First-principles data

InLaSi<sub>2</sub> (P-3m1) / r2SCAN / density of states within about 0.2 eV of the Fermi level: 0.266 states/eV per atom
SnPtLi<sub>2</sub> (F-43m) / r2SCAN+SOC / density of states within about 0.2 eV of the Fermi level: 0.322 states/eV per atom / mean Fermi velocity: 9.500 10⁵ m/s / Drude plasma energy (mean over directions): 7.114 eV / resistivity times mean free path, ρλ (mean over directions): 9.559 10⁻¹⁶ Ω m²
TaB (Cmcm), +4.5% shear strain between [100] and [010] / r2SCAN / density of states within about 0.2 eV of the Fermi level: 0.197 states/eV per atom / mean Fermi velocity: 6.846 10⁵ m/s / energy relative to the unstrained cell: 17.64 meV/atom / shear stress: 11.25 GPa
trigonal BaSi<sub>2</sub>, at 1 GPa / PBEsol / density of states within about 0.2 eV of the Fermi level: 0.380 states/eV per atom / mean Fermi velocity: 5.798 10⁵ m/s / shear modulus (Hill average): 41.66 GPa / Young's modulus (Hill average): 102.2 GPa / elastic constant C11: 127.4 GPa / elastic constant C12: 41.23 GPa
GaPtFeMn (F-43m) / TM / density of states within about 0.2 eV of the Fermi level: 0.662 states/eV per atom / mean Fermi velocity: 1.986 10⁵ m/s / spin polarisation near the Fermi level: 66.58 % / largest spin moment on one atom: 3.012 μB
Al<sub>3</sub>Pd<sub>5</sub> (Cmmm) / rMS-RPBEl / density of states within about 0.2 eV of the Fermi level: 0.339 states/eV per atom
ZrMg (P4/nmm) / LAK (remark: doubtful: it relaxed to a cell whose proportions differ from the given one's by over 8%) / density of states within about 0.2 eV of the Fermi level: 0.751 states/eV per atom / mean Fermi velocity: 3.538 10⁵ m/s
NbPtSe<sub>4</sub> (P2/m), on the lattice of ZrNbSe4 / r2SCAN+D3(BJ) / density of states within about 0.2 eV of the Fermi level: 0.540 states/eV per atom
GaNb<sub>2</sub>C (R3m) / HSE06 / density of states within about 0.2 eV of the Fermi level: 0.325 states/eV per atom / mean Fermi velocity: 5.843 10⁵ m/s
CaYB4 (P6/mmm) / r2SCAN / density of states within about 0.2 eV of the Fermi level: 0.231 states/eV per atom / Drude plasma energy (mean over directions): 3.815 eV / Drude plasma energy (in the basal plane): 4.547 eV / Drude plasma energy (along c): 1.522 eV / resistivity times mean free path, ρλ (mean over directions): 19.64 10⁻¹⁶ Ω m² / resistivity times mean free path, ρλ (in the basal plane): 13.90 10⁻¹⁶ Ω m²
Sn<sub>2</sub>Mo<sub>2</sub>LaC (P4/mmm) / LDA / density of states within about 0.2 eV of the Fermi level: 0.684 states/eV per atom
Ni<sub>3</sub>PdSi<sub>4</sub> (Amm2), -1% biaxial strain in the (100) plane / r2SCAN+rVV10 / density of states within about 0.2 eV of the Fermi level: 0.248 states/eV per atom / energy relative to the unstrained cell: 1.878 meV/atom / mean in-plane stress, positive in tension: -2.536 GPa
Hg<sub>2</sub>Cu<sub>2</sub>MgSr (P-3m1) / r2SCAN+SOC / density of states within about 0.2 eV of the Fermi level: 0.398 states/eV per atom
ZnLu<sub>2</sub>La (P4mm) / HSE03+SOC / density of states within about 0.2 eV of the Fermi level: 0.981 states/eV per atom / mean Fermi velocity: 2.627 10⁵ m/s
Sn2PbSi (P-6m2), on the lattice of Sn2GeSi / HSE12s / density of states within about 0.2 eV of the Fermi level: 0.145 states/eV per atom
Ni<sub>8</sub>Nb (I4/mmm) / HISS (remark: doubtful: the cell isn't fully relaxed) / density of states within about 0.2 eV of the Fermi level: 0.330 states/eV per atom / spin polarisation near the Fermi level: 2.53 % / largest spin moment on one atom: 0.824 μB